DFT-r2SCAN gives a lithium substitutional on zinc in magnesium scandium zinc oxide (MgSc4ZnO8) (R3m, #160) (site fraction 1/4) an a of 6.215 Å, a lattice constant c of 14.86 Å, an average of the 4 shortest interatomic distances from the doping site of 2.095 Å and an atomic volume change ΔΩ/Ω_0 of 0.274 %.
HSE12s predicts that a neutral zirconium self-interstitial in Zr6MnIn2 intermetallic (P-62m, #189) (27-atom simulation cell) has a near-Fermi-level density of states (DOS, window half-width ≈ 0.4 eV) of 0.770 states/eV per atom.
SCAN gives scandium germanide (ScGe) (Pnma, #62) a near-Fermi-level density of states (DOS, window half-width ≈ 0.4 eV) of 0.462 states/eV per atom.
HSE12 predicts that Br substituting for Cl in EuBi2O4Cl (P4/mmm) (1 in 4) has a cell spin magnetic moment of 24 μB and a maximum local spin moment of 5.984 μB.
DFT-HSE06 gives Al5InAs5Sb (Pm, #6) a theoretical widest gap in the density of states around E_F of 1.410 eV and a theoretical electronic gap between occupied and empty levels of 1.410 eV.
DFT-r2SCAN gives the (010) surface of FePd6Au5 intermetallic (Cmmm, #65) (d_slab = 17.9 Å) a total magnetic moment per atom of 0.39 μ_B/atom.
DFT-PBEsol predicts that Al2In2PSb3 (Cmm2, #35) has a B_0 of 53 GPa.
r²SCAN+D3(BJ) predicts that a neutral palladium-site vacancy (next to 3 As, 8 Pd and 2 Pt) in platinum palladium arsenide (PtPd8As2) (P-1, #2) (33-atom simulation cell) has a near-Fermi-level density of states (DOS, window half-width ≈ 0.4 eV) of 0.649 states/eV per atom.
DFT-HSE06 gives tetragonal BaO2 (I4/mmm, #139) a theoretical energy band gap of 3.80 eV.
DFT-HSE06 predicts that LaYNi4Sn2 intermetallic (P-6m2, #187) (remark: doubtful: it includes the strain energy of another functional's geometry) has a ΔE_f of -0.55 eV/atom.
r²SCAN+D3(BJ) predicts that the (100) surface of BaMg2PtAu intermetallic (I4mm, #107) (d_slab = 4.4 Å) has a vacuum work function of 2.84 eV.
PBEsol+DMFT predicts that Mn2CoAl intermetallic (F-43m, #216) has a maximum long-time d-shell magnetic moment in the paramagnetic phase of 3.176 μB and a largest instantaneous d-electron local moment of 3.427 μB.
r²SCAN+rVV10 predicts that Ca2Cu3InGa4 (P-4m2) has a near-Fermi-level density of states (DOS, window half-width ≈ 0.4 eV) of 0.362 states/eV per atom.
DFT-PBEsol gives the (001) surface of Ni3Cu4 intermetallic (C2/m, #12) (d_slab = 15.6 Å) a near-Fermi-level density of states (DOS, window half-width ≈ 0.2 eV) of 1.012 states/eV per atom, a spin polarization around the Fermi energy of -28.33 % and a maximum local spin moment of 0.354 μB.
DFT-HSE06 gives TiV5Pt2 intermetallic (P-4m2, #115) a mean atomic volume of 13.8 Å³/atom.
DFT-HSE06 gives a tellurium substitutional on zinc (site 2 of 3) in zinc molybdenum oxide (Zn3Mo2O9) (P21/m, #11) (site fraction 1/6) a theoretical widest gap in the density of states around E_F of 2.194 eV and a theoretical electronic gap between occupied and empty levels of 2.194 eV.